Simulation summary

Within r2SCAN molecular dynamics, the recoil ejection of HfCl(OH2) from the surface of amorphous HfO2 with 6.7 OH per nm², then modified (added HCl: 3.3 per nm²) (kick along the outward normal to the group fragment of 1 Hf, 1 Cl, 1 O and 2 H as a whole, which has 5 Hf-O bonds to the surface and whose Hf lies 2.37 Å below the highest atom, 1.19 nm² cell at 0 K, one trajectory after a recoil of 11.6 eV, the departing fragment being the kicked atoms with any ligands that hung on them, less any that have broken away) (remark: may be off, as the trajectory didn't conserve energy well; a learned potential made the glass) is found to have a normal-component kinetic energy of the leaving fragment at 17.8 fs of 9.47 eV, a normal-component kinetic energy of the leaving fragment at 37.3 fs of 6.20 eV, a normal-component kinetic energy of the leaving fragment at 61.3 fs of 3.54 eV, a normal-component kinetic energy of the leaving fragment at 94.3 fs of 2.20 eV, a normal-component kinetic energy of the leaving fragment at 140.8 fs of 0.89 eV and a normal-component kinetic energy of the leaving fragment at 206.8 fs of 0.66 eV.